First-principles data

| Crystal | Space group | System | Functional | Remark | Result |
|---|---|---|---|---|---|
| Re | #194 | one nitrogen atom captured by a single vacancy, N in 5-fold Re coordination | r²SCAN | not checked against measurements | binding energy of interstitial N to the vacancy (positive if they attract, without zero-point energy) 0.98 eV; binding energy of interstitial N to the vacancy (positive if they attract, with zero-point energy) 0.98 eV |
| WSi2 | I4/mmm | N trapped at a vacancy of W, N next to 4 Si | PBEsol on rescaled r2SCAN geometries | not checked against measurements | binding energy of interstitial N to the vacancy (positive if they attract, without zero-point energy) 2.27 eV; binding energy of interstitial N to the vacancy (positive if they attract, with zero-point energy from r2SCAN) 2.29 eV |